Task: estimate the HSE06 + spin-orbit coupling result for electrons in BaAg2SiTe3Se (P1).
Answer: Seebeck coefficient at 900 K (doping 1e+18 per cm³) -185 μV/K, Seebeck coefficient at 900 K (doping 1e+19 per cm³) -314 μV/K and Seebeck coefficient at 900 K (doping 1e+20 per cm³) -149 μV/K

Task: estimate the r²SCAN + spin-orbit coupling result for conduction electrons in Zn₃(BO₃)₂ (P-1).
Answer: Seebeck coefficient at 900 K (doping 1e+18 per cm³) -535 μV/K, Seebeck coefficient at 900 K (doping 1e+19 per cm³) -339 μV/K and Seebeck coefficient at 900 K (doping 1e+20 per cm³) -158 μV/K

Task: estimate the r²SCAN + spin-orbit coupling result for mobile holes (h⁺) in CuAuS₄ (P2/c) (remark: The undoped crystal's own electrons and holes change the coefficient by 10 μV/K or more up to 10¹⁸ per cm³ at 300 K, up to 10¹⁹ at 600 K and up to 10²⁰ at 900 K, and the second set's often at heavier doping and lower temperature too. Those values, of which some even have their sign reversed, hang on the gap, and on giving electrons and holes the same relaxation time. r2SCAN usually makes a gap too narrow. HSE06 gives these bands a gap of 0.71 eV).
Answer: Seebeck coefficient at 900 K (doping 1e+18 per cm³) -24 μV/K, Seebeck coefficient at 900 K (doping 1e+19 per cm³) 2 μV/K, Seebeck coefficient at 900 K (doping 1e+20 per cm³) 169 μV/K and Seebeck coefficient at 900 K (doping 1e+21 per cm³) 122 μV/K

Task: estimate the r²SCAN + spin-orbit coupling result for mobile holes (h⁺) in C₂H₆BaN₈O₄ (C2/c) (remark: The holes are so heavy that they may hop rather than move in bands, which the calculation assumes).
Answer: Seebeck coefficient at 900 K (doping 1e+18 per cm³) 807 μV/K, Seebeck coefficient at 900 K (doping 1e+19 per cm³) 609 μV/K, Seebeck coefficient at 900 K (doping 1e+20 per cm³) 410 μV/K and Seebeck coefficient at 900 K (doping 1e+21 per cm³) 212 μV/K